Crystal  Symmetry  Theory  Result
FeOF  P41212  r2SCAN+U  hole mass (in the ab plane) 6.8 m_e; hole mass (along c) 1.4 m_e
triclinic C12H44N4O16P4  P-1  r2SCAN+rVV10  hole mass (at 21° from a) 33 m_e
monoclinic RuBrCl3  C2/m  r2SCAN+rVV10  hole mass (along b) 0.75 m_e; hole mass (at 3° from c) 8.1 m_e; hole mass (at 3° from the normal to the bc plane) 19 m_e
SrHgF4  P4/mmm  r²SCAN  hole mass (in the ab plane) 3.3 m_e; hole mass (along c) 7.9 m_e